Simulation summary

Task: estimate the B2GP-PLYP-D3(BJ)//ωB97X-D3(BJ) result for the gas-phase ion-pair formation e⁻ + [MgBr2]2 → MgBr2⁺ + MgBr2⁻ + e⁻ (remark: not checked against measurements).
Answer: thermodynamic energy threshold E_thr at 0 K 10.97 eV

Task: estimate the B2GP-PLYP-D3(BJ)//ωB97X-D3(BJ) result for the gas-phase dissociative electron attachment e⁻ + Me2C=CH2 → CH3C(CH)CH3 + H⁻ (parent molecule: isobutene) (remark: not checked against measurements).
Answer: thermodynamic energy threshold E_thr at 0 K 4.21 eV

Q: What does ωB97M-V//ωB97X-D3(BJ) give for the gas-phase dissociative electron attachment e⁻ + BH2(vinyl) → BH(vinyl)⁻ (rearranged) + H (remark: not checked against measurements)?
A: The thermodynamic energy threshold E_thr at 0 K is 2.11 eV.

Q: What does B2GP-PLYP-D3(BJ)//ωB97X-D3(BJ) give for the gas-phase dissociative ionization e⁻ + C6F14 → n-C4F9 + C2F5⁺ + 2 e⁻ (parent molecule: perfluorohexane) (remark: this method's mean absolute error is over its lab check's limit)?
A: The thermodynamic energy threshold E_thr at 0 K is 12.82 eV.